Computed values

We ran r2SCAN ΔSCF on r2SCAN+rVV10 geometries on a C atom (in C7H12HfN; bonded to 3 H and N; C-N 1.45 Å) of the adsorbed product of the step O-Hf(C5H5)(NMe2)2* + H2 → O-HfH(C5H5)(NMe2)* + HNMe2 (earlier: HfCp(NMe2)3 binds at O-H and loses NMe2 as HNMe2) on hydroxylated α-cristobalite SiO$_2$(101) (single silanols, 4.9 OH/nm²) (0.61 nm⁻² coverage) (remark: not checked against measurements; the product may have lower forms) and found that its C 1s BE shift with respect to C attached to 3 H and one N in the free CpHf(NMe2)3 molecule is 0.24 eV, its initial-state shift ΔE$_{init}$(C 1s) relative to C bonded to 3 H and N in a free CpHf(NMe2)3 molecule is 0.74 eV and its C 1s XPS shift, final-state part (ref. C bonded to 3 H and 1 N in HfCp(NMe2)3 gas) is -0.50 eV.

We ran RPBE//rev-vdW-DF2 on Al[CH$_3$CH(CH$_2$)CH$_3$]3 adsorbate on Al$_3$Sc(111) with mixed Al/Sc termination (remark: the same calculation in rev-vdW-DF2 missed its lab check) and found that its ΔE$_{ads}$ (negative for stable adsorption) is 0.37 eV and its formation energy w.r.t. Al(s) + CH$_4$(g) + H$_2$(g) is 10.02 eV.

When the aqueous cleavage of the Si-O bond of Si(OSiH3)3-OSiH3 (a cluster model of SiO2) by acid hydrolysis with H3O⁺ (3 further explicit waters, etchant at 1 mol/L, a second alternative to the lowest path found, associative path) is calculated with PBE0-D3(BJ)/SMD//B3LYP-D4 (remark: this method missed its lab check; probably too high, as the hydronium must stay beside the bond), the Gibbs free energy barrier at 25 °C (largest rise from the reactants or any preceding minimum) is 103.2 kJ/mol.

When TiO$_2$ in the rutile structure with Ti partially replaced by La and W (2 and 1, respectively, in 8 formula units) (energetically most favorable arrangement found, no external stress, P1 space group, axes of the rutile parent cell with a ≤ b, single-domain fixed-cell response at 0 K) is calculated with DFT (PBEsol) (remark: the same calculation in r2SCAN+rVV10 missed its lab check; the rutile cell is partly reconstructed; undoped rutile TiO2 comes out much too soft), the smallest eigenvalue of the static dielectric tensor is 15.6, the principal static dielectric constant ε$_2$ (ε$_1$ ≤ ε$_2$ ≤ ε$_3$) is 21.7 and the max. principal static k-value is 44.4.